DFT results

compound, system, theory, remark, piezoelectrically stiffened longitudinal sound velocity along the c axis [km s⁻¹]
wurtzite AlN doped with 25% Sb on the cation sites, "stress-free, one quasi-random Al36Sb12N48 cell", DFT-r2SCAN, -, 8.14
wurtzite Al0.75Sc0.25N doped with 8.33% Gd on the cation sites, "stress-free, one quasi-random Al32Sc12Gd4N48 cell", DFT-HSE06, -, 8.28
wurtzite AlN with Ca on 4.17% of the cation sites and Ta on 2.08% of the cation sites, "stress-free, one quasi-random Al45Ca2TaN48 cell", DFT-HSE06, -, 10.26
"Mg and Si co-doped wurtzite Al0.67Sc0.33N (4.17% and 4.17% of cation sites, respectively)", "stress-free, one quasi-random Al28Sc16Si2Mg2N48 cell", DFT-r2SCAN, -, 8.76
wurtzite AlN with Li on 8.33% of the cation sites and Si on 16.7% of the cation sites, "stress-free, one quasi-random Al36Si8Li4N48 cell", DFT-r2SCAN, -, 11.03
wurtzite GaN with Mg on 16.7% of the cation sites and Ge on 16.7% of the cation sites, "stress-free, one quasi-random Ga32Mg8Ge8N48 cell", DFT-r2SCAN, not checked against measurements, 8.00
wurtzite Ga0.75Sc0.25N with Gd on 12.5% of the cation sites, "stress-free, one quasi-random Ga30Sc12Gd6N48 cell", DFT-r2SCAN, not checked against measurements, 6.42
"Li and Sc co-doped wurtzite ZnO (25% and 25% of cation sites, respectively)", "stress-free, one quasi-random Zn24Li12Sc12O48 cell", DFT-HSE06, not checked against measurements, 5.89